With GGA-PBEsol, we obtain for Ta on Ge's site in zinc-blende GeSi in F-43m (ordered model, charge -1, 2 unpaired electrons) (remark: from a small supercell, whose images affect the defect strongly) an interatomic separation r(Ta-Si) for the 4 Si atoms closest to Ta of 2.47 Å and a longitudinal force constant ΦL(Ta–Si) for the 4 Si atoms nearest to Ta of 10.2 eV/Å².